{"compound": "electron-impact cracking of WSF4 gas to WF4⁺ + S + 2e⁻", "method": "r2SCAN-D4//ωB97X-D3(BJ)", "remark": "not checked against measurements", "thermochemical onset at 0 K [eV]": 14.02}
{"compound": "electron-impact ion-pair formation from gas-phase ZrF2(OH)2 giving ZrF(OH)2⁺ and F⁻", "method": "PBE0-D3(BJ)//ωB97X-D3(BJ)", "remark": "not checked against measurements", "thermochemical onset at 0 K [eV]": 10.14}
{"compound": "electron-impact dissociative attachment of WO2Br2 gas forming WO2Br and Br⁻", "method": "CCSD(T)//ωB97X-D3(BJ)", "remark": "not checked against measurements; some of this molecule's thresholds have a large triples correction", "thermochemical onset at 0 K [eV]": 0.67}
{"compound": "O atom elimination from ReO3 upon gas-phase electron capture to leave the ReO2⁻ anion", "method": "B2GP-PLYP-D3(BJ)//ωB97X-D3(BJ)", "remark": "not checked against measurements", "thermochemical onset at 0 K [eV]": 4.29}
{"compound": "dissociative ionization of gaseous Ta(SH)5 to Ta(SH)4⁺ + SH + 2e⁻ by electron impact", "method": "B2GP-PLYP-D3(BJ)//ωB97X-D3(BJ)", "remark": "not checked against measurements", "thermochemical onset at 0 K [eV]": 9.39}
{"compound": "dissociative ionization of gaseous GeF2(OH) to GeF2⁺ + OH + 2e⁻ by electron impact", "method": "r2SCAN-D4//ωB97X-D3(BJ)", "remark": "not checked against measurements", "thermochemical onset at 0 K [eV]": 13.42}
{"compound": "gas-phase dissociative electron attachment e⁻ + IrCp(N2) → IrCp⁻ + N2", "method": "PBE0-D3(BJ)//ωB97X-D3(BJ)", "remark": "not checked against measurements", "thermochemical onset at 0 K [eV]": 0.58}
{"compound": "AuBr(g) + e⁻ → Au(g) + Br⁻(g)", "method": "B2GP-PLYP-D3(BJ)//ωB97X-D3(BJ)", "remark": "not checked against measurements", "thermochemical onset at 0 K [eV]": -0.68}